Crystal; Symmetry; Case; Theory; Result
AlSi₂P; R3m, #160; carriers: electrons; PBEsol, with HSE06's band energies; "size of the Seebeck coefficient with 10¹⁸ electrons per cm³, by that model 440 μV/K; electrons' density-of-states mass on HSE06's bands 1.14 mₑ; valley factor of the electrons 5.9"
Ba₂Pd(PO₄)₂; C2/m, #12; -; PBEsol, with HSE06's band energies; "size of the Seebeck coefficient with 10¹⁸ electrons per cm³, by that model 710 μV/K; electrons' density-of-states mass on HSE06's bands 10.2 mₑ"